Computed values

* ScTeI [Pmmn], (013) surface: r2SCAN+rVV10 γ_surf 0.23 J/m2
* Y12MnCo4Pb [Immm], (110) surface: r2SCAN (remark: perhaps lowered by a distortion) γ_surf 1.07 J/m2
* tetragonal VFe [I4/mcm, no. 140], (1 0 2) facet: PBEsol γ_surf 2.56 J/m2
* cubic PtZnSi [F4̄3m, no. 216], (2 1 0) facet: r2SCAN γ_surf 1.17 J/m2
* cubic ZrNb₃Mn₄Sb₄ [P4̄3m, no. 215], (3 1 1) facet: PBEsol γ_surf 1.85 J/m2
* orthorhombic ThSe₂ [Pnma, no. 62], (0 0 1) facet: r2SCAN+rVV10 γ_surf 0.76 J/m2
* monoclinic C₉S [C2/m, no. 12], (2 0 1̄) facet: r2SCAN+rVV10 γ_surf 0.19 J/m2
* tetragonal SrPbAs₂ [I4̄2d, no. 122], (1 1 2) facet: r2SCAN+rVV10 (remark: perhaps lowered by a distortion) γ_surf 0.33 J/m2
* rhombohedral AlCrO₂ [R3̄m, no. 166], (011̄5) facet: r2SCAN γ_surf 1.66 J/m2
* monoclinic Li₃CoH₆ [C2/m, no. 12], (1 1 1) facet, spin polarisation off: r2SCAN γ_surf 0.56 J/m2
* cubic NiTe₃O₈ [Ia3̄, no. 206], (1 1 0) facet, spin polarisation off: r2SCAN+rVV10 (remark: perhaps lowered by a distortion) γ_surf 1.14 J/m2
* monoclinic Nb₁₅Al₃Sn₂ [P2/m, no. 10], (1 0 1) facet: r2SCAN γ_surf 2.13 J/m2
* monoclinic Hf₈C₂N₃ [C2/m, no. 12], (3 1 0) facet: r2SCAN γ_surf 2.44 J/m2
* GeSi2H [P-1], (110) surface: r2SCAN γ_surf 0.82 J/m2
* monoclinic Al₂SiO₅ [C2/m, no. 12], (1 1 2̄) facet: r2SCAN γ_surf 0.82 J/m2
* rhombohedral Hf₃O [R3̄c, no. 167], (112̄0) facet: r2SCAN γ_surf 2.10 J/m2
* Ba2Sr2MnFeTaWO12 [Cc], (11-1) surface: r2SCAN γ_surf 0.98 J/m2
* Cs8CrO5(N3)3F [P1], (010) surface, no spin: r2SCAN+rVV10 (remark: perhaps lowered by a distortion) γ_surf 0.25 J/m2
* orthorhombic Mo₂O₃ [Pbcn, no. 60], (1 0 0) facet: r2SCAN+U γ_surf 1.47 J/m2
* cubic TiMnRuAl [F4̄3m, no. 216], (2 2 1) facet: r2SCAN+rVV10 γ_surf 2.47 J/m2
* tetragonal LaCo₉Si₄ [I4/mcm, no. 140], (1 1 0) facet: PBEsol γ_surf 2.29 J/m2
* orthorhombic MnFe₂B₂ [Cmmm, no. 65], (1 1 1) facet: r2SCAN γ_surf 2.45 J/m2
* NbN [P-62m], (11-21) surface: r2SCAN γ_surf 2.72 J/m2
* Sc3ZrO [Cm], (001) surface: r2SCAN γ_surf 1.51 J/m2